RPBE run on HI on a (2×2)-O overlayer at fcc hollows on Ir(111), θ_O = 1/4 ML, coverage 0.98 per nm², reacted: split into I (on Ir) and H (on O), 1 I-H bond opened (remark: not checked against measurements; other products may be lower) finished: adsorption energy of the reacted state relative to the gas-phase molecule (negative if exothermic) = -1.32 eV
PBEsol on HSE06 geometries run on α-quartz SiO2 [P3221], As on Si's site next to interstitial F, charge +1, spin 1/2, about C1 symmetry, nucleus: O with 2 Si at 1.59 to 1.61 Å, 4.11 Å from the atom with the most spin finished: isotropic hyperfine parameter a for ¹⁷O = -8.02 MHz, electron–nuclear dipolar coupling constant T for ¹⁷O (A∥ = A_iso + 2T) = -3.77 MHz, ¹⁷O quadrupole coupling constant = -4.80 MHz, Voronoi atomic spin population ρ = 0.022 electrons
r2SCAN run on amorphous In-Zn oxide (In:Zn = 2:1), O atom (bonded to 3 In and 1 Zn; 2.88 Å from the defect) at an O vacancy holding one H (charge +1; as H on metal; the missing O was bonded to 3 In; nearest metals In at 2.0 Å, In at 2.1 Å, In at 2.8 Å, In at 3.3 Å and In at 3.7 Å) (remark: not checked against measurements; a learned potential made the glass; without the cell's charged background, about 0.2 eV higher per unit of positive charge; with the core hole its sign may differ) finished: initial-state O 1s binding energy relative to the average for oxygen in the defect-free film = 0.12 eV, initial-state chemical shift of the O 1s XPS binding energy from the same atom's defect-free value = 0.16 eV
r²SCAN+rVV10 run on single Pd adatom on a free-standing pristine 1H-MoTe2 monolayer (remark: not checked against measurements) finished: Eb for penetration through the sheet, from the landing site = 1.03 eV
HSE06 on r²SCAN geometries run on a-InGaZnO4 obtained at a quenching rate of 3 K ps⁻¹, O atom (bonded to 1 In, 1 Ga and 2 Zn; 3.30 Å from the defect) at an O vacancy holding two H (charge +2; as one H on metal and a hydroxyl; the missing O was bonded to 2 In and 1 Ga; nearest metals Ga at 1.9 Å, In at 2.0 Å, In at 2.3 Å, Ga at 3.3 Å and Zn at 3.6 Å) (remark: such values missed their lab check; a learned potential made the glass) finished: C_Q (e²qQ/h) of ¹⁷O = -2.52 MHz
r²SCAN+rVV10 run on amorphous Si3N4 surface with 4.3 NH2 nm⁻² and 4.3 NH nm⁻², reaction [C8H17O3P]H* + RuO4 → [C8H17O3P]ORuO2(OH)* at a full inhibitor layer of octylphosphonic acid (bound by OctPO3H2 + NH2* → PC8H18O3* + NH3; 4.3 per nm²), cell footprint 1.16 nm² (remark: one patch of a glass that a learned potential made; the slab has a lower form) finished: Bader charge of the reacting C atom at the transition state = -0.07 e, Bader charge of the reacting H atom at the transition state = 0.40 e
LDA run on calcium- and hafnium-codoped wurtzite GaN, with 8.33% and 8.33% of cation sites occupied, respectively, zero pressure, one Ga40Ca4Hf4N48 SQS (remark: not checked against measurements) finished: ε⊥^S (static, E ⊥ c) = 10.55, κ33 (static, fixed strain) = 12.56
PBE0-D3(BJ)//ωB97X-D3(BJ) run on capture of a free electron by vapor-phase C3F8 with dissociation to C2F5⁻ + CF3, parent molecule: octafluoropropane (remark: not checked against measurements) finished: 0 K thermochemical threshold energy = 2.06 eV
r²SCAN+rVV10 run on β-PbF2 (111) facet, reaction Pb* + 2 F* + 2 Hhfac(g) → Pb vacancy + Pb(hfac)2(g) + 2 HF(g) at a top Pb atom (originally bonded to 7 F), simulation cell with a 1.35 nm² cross-section parallel to the surface (remark: this method missed its lab check on which materials etch; the vacancy's form may be peculiar to r2SCAN+rVV10) finished: net reaction energy per atom removed = 2.01 eV
ωB97M-V//ωB97X-D3(BJ) run on gas-phase dissociation InH2(NHtBu)⁺ → InH(NHtBu) + H⁺ (remark: not checked against measurements) finished: E_diss at 0 K = 8.89 eV
r²SCAN+rVV10//rev-vdW-DF2 run on cyclo[CH2CH2CHCHCH2CHCHCH] adsorbed on θ-phase CuAl2(001) with Al termination (remark: the same calculation in rev-vdW-DF2 missed its lab check) finished: formation energy ΔEf with respect to gaseous CH4 and H2 = 8.17 eV
r2SCAN run on amorphous In-Ga-Zn oxide (In:Ga:Zn = 1:1:2), O atom (neighbours Ga at 1.80 Å (which has 4 O), Ga at 2.06 Å (6 O), In at 2.11 Å (5 O); 3.51 Å from the defect) at an O vacancy (charge 0; the missing O was bonded to 1 In, 1 Ga and 2 Zn; nearest metals Zn at 1.6 Å, Zn at 1.7 Å, In at 2.1 Å, Ga at 2.9 Å and Ga at 3.7 Å) (remark: not checked against measurements; a learned potential made the glass; includes a lasting rearrangement of the glass; with the core hole its sign may differ) finished: initial-state O 1s binding energy relative to the average for oxygen in the defect-free film = -0.17 eV, initial-state chemical shift of the O 1s XPS binding energy from the same atom's defect-free value = 0.25 eV